Computed values

According to PBE0-D3(BJ), the gas-phase reaction TiCl3(OMe) → TiHCl3 + HCHO (remark: not checked against measurements) has a ΔrH(298 K) of 285.0 kJ mol⁻¹ and a reaction entropy ΔSr (298 K, 1 bar) of 152 J/(mol K).

At the ωB97M(2)//PBE0-D3(BJ) level, the gas-phase reaction Ge2H6 + H2O → GeH3(OH) + GeH4 (remark: not checked against measurements) shows a ΔrH(298 K) of 10.4 kJ mol⁻¹.

According to ωB97M-V//PBE0-D3(BJ), the gas-phase reaction Rh(hfac)3 + NH3 → Rh(NH2)(hfac)2 + Hhfac (hfac: hexafluoroacetylacetonato) (remark: not checked against measurements) has a ΔrH(298 K) of 151.9 kJ mol⁻¹, a ΔG_rxn at 298 K and 1 bar of 129 kJ mol⁻¹, a ΔG_rxn at 500 K and 1 bar of 112 kJ mol⁻¹ and a ΔG_rxn at 700 K and 1 bar of 95 kJ mol⁻¹.

According to r2SCAN+rVV10//PBE0-D3(BJ), the gas-phase reaction NbCp(CO)4 → Nb(CO)4 + Cp (remark: not checked against measurements) has a heat of reaction, ΔH, at 298 K of 445.3 kJ mol⁻¹.

At the ωB97M-V//PBE0-D3(BJ) level, the gas-phase reaction Si(tBu)(OMe)3 → SiH(OMe)3 + Me2C=CH2 (remark: not checked against measurements) shows a ΔrH(298 K) of 113.5 kJ mol⁻¹, a ΔG_rxn at 298 K and 1 bar of 58 kJ mol⁻¹, a ΔG_rxn at 500 K and 1 bar of 21 kJ mol⁻¹ and a ΔG_rxn at 700 K and 1 bar of -17 kJ mol⁻¹.

According to PW6B95-D3(BJ)//ωB97X-D3(BJ), the gas-phase protolysis IrCp(CO)2 + HCOOH → Ir(HCOO)(CO)2 + CpH (remark: the same calculation in ωB97M-V missed its lab check on transition metals' reaction enthalpies) has a reaction enthalpy ΔHr (298 K) of 68.1 kJ mol⁻¹.

According to r2SCAN-D4//PBE0-D3(BJ), the gas-phase reaction AlH(CH3)2 → Al(CH3)2 + H (remark: not checked against measurements) has a heat of reaction, ΔH, at 298 K of 339.6 kJ mol⁻¹.

According to PBE0-D3(BJ)//ωB97X-D3(BJ), the silylation channel of the gas-phase MoCl4 + SiH4 reaction leading to Mo(SiH3)Cl3 + HCl (remark: not checked against measurements) has a reaction enthalpy ΔHr (298 K) of 74.1 kJ mol⁻¹.

According to PBE0-D3(BJ), the gas-phase reaction SiMe2(NMe2)2 + H2O → SiMe(NMe2)2(OH) + CH4 has a ΔrH(298 K) of -107.9 kJ mol⁻¹ and a reaction entropy ΔSr (298 K, 1 bar) of -7 J/(mol K).

At the PW6B95-D3(BJ)//ωB97X-D3(BJ) level, the gas-phase protolysis Pt(MeCp)(CH3)3 + H2O2 → Pt(MeCp)(CH3)2(OOH) + CH4 (remark: the same calculation in ωB97M-V missed its lab check on transition metals' reaction enthalpies) shows a reaction enthalpy ΔHr (298 K) of -10.9 kJ mol⁻¹.

At the r2SCAN-D4//ωB97X-D3(BJ) level, the oxidative addition RhCl(PF3)(g) + SiH2Cl2(g) → Rh(SiH2Cl)Cl2(PF3)(g) (remark: the same calculation in ωB97M-V missed its lab check on transition metals' reaction enthalpies) shows a reaction enthalpy ΔHr (298 K) of -139.7 kJ mol⁻¹.

At the CCSD(T)//PBE0-D3(BJ) level, the gas-phase reaction InH2(vinyl) → InH + C2H4 (remark: not checked against measurements) shows a ΔrH(298 K) of -22.8 kJ mol⁻¹.

At the ωB97M-V//PBE0-D3(BJ) level, the gas-phase reaction MoCp2Cl2 → MoCpCl2 + Cp (remark: not checked against measurements; unsure, as CCSD(T) disagrees) shows a heat of reaction, ΔH, at 298 K of 253.6 kJ mol⁻¹.

According to CCSD(T)//ωB97X-D3(BJ), the gas-phase protolysis AlF3 + H2O2 → Al(OOH)F2 + HF has a reaction enthalpy ΔHr (298 K) of 21.9 kJ mol⁻¹.

At the PBE0-D3(BJ)//ωB97X-D3(BJ) level, the ligand redistribution YCl3(g) + BH3(g) → YHCl2(g) + BH2Cl(g) (remark: not checked against measurements) shows a reaction enthalpy ΔHr (298 K) of 129.5 kJ mol⁻¹.

According to CCSD(T)//PBE0-D3(BJ), the gas-phase reaction SiMe3(NC4H8) + NH3 → SiMe3(NH2) + pyrrolidine (NC4H8: pyrrolidino) (remark: not checked against measurements) has a ΔrH(298 K) of 9.0 kJ mol⁻¹.